Task: estimate the r²SCAN+rVV10 result for H2 adsorbed on amorphous WO3 with 4.1 OH per nm² (a model of tungsten's native oxide), carrying the product of O-H* + MoOCl4 → O-MoOCl3* + HCl (1.46 nm² cell) (remark: one patch of a glass that a learned potential made; the precursor's own reaction is doubtful; the reference surface relaxed to a lower form).
Answer: nearest molecule-to-surface H-H distance 2.31 Å and total Bader charge of the adsorbed molecule 0.01 e

Task: estimate the r²SCAN+rVV10 result for H2 adsorbed on a full inhibitor layer of benzenethiol (bound by PhSH → C6H5S* + ½ H2; 2.0 per nm²) on bare (110) face of tungsten (1.48 nm² cell).
Answer: nearest molecule-to-surface H-H distance 2.34 Å and total Bader charge of the adsorbed molecule -0.01 e

Task: estimate the r²SCAN+rVV10 result for dimethylamine adsorbed on a full inhibitor layer of (dimethylamino)trimethylsilane (bound by SiMe3(NMe2) + H* → SiC3H9* + C2H7N; 0.7 per nm²) on amorphous SiO2 with a methylated surface, used as a model of SiOCH, having 2.8 Si-CH3 and 1.4 OH per square nanometer (1.45 nm² cell) (remark: one patch of a glass that a learned potential made; the slab may have a lower form).
Answer: nearest molecule-to-surface H-H distance 2.19 Å and total Bader charge of the adsorbed molecule 0.01 e

Q: What does r²SCAN+rVV10 give for H2 adsorbed on a full inhibitor layer of 3-hexyne (bound by hexyne → C6H9* + ½ H2; 3.4 per nm²) on bare (0001) face of cobalt (1.47 nm² cell)?
A: The nearest molecule-to-surface H-H distance is 2.65 Å and the total Bader charge of the adsorbed molecule is 0.00 e.

Q: What does r²SCAN+rVV10 give for H2 adsorbed on a full inhibitor layer of N,N-dimethylaniline (bound by PhNMe2 → C8H10N* + ½ H2; 2.0 per nm²) on bare Mo(110) (1.54 nm² cell)?
A: The nearest molecule-to-surface H-H distance is 2.34 Å and the total Bader charge of the adsorbed molecule is -0.01 e.